Simulation summary

When the (001) surface of ScPdIn2 in Cmcm (3.6 Å film) is calculated with DFT-LDA (remark: doubtful: it includes the strain energy of another functional's geometry), the surface energy is 1.60 J m⁻².

When SrZn2F6 in C2/m is calculated with DFT-LDA, the frequency of the lowest Γ-point optical mode (negative values denote imaginary frequencies) is 39.00 1/cm.

When the (100) MgSrBaAs₂ surface in Cmc2₁, orthorhombic (6.8-Å-thick slab) is calculated with HSE06 hybrid DFT, the surface energy is 0.89 J m⁻².

We ran HSE06 hybrid DFT on Si at the P position in a sheet of MgPSe₃ (12.5% Si-doped) and found that its computed widest gap in the density of states around E_F is 2.804 eV and its highest spin magnetic moment among all atomic sites is 0.130 μ_B.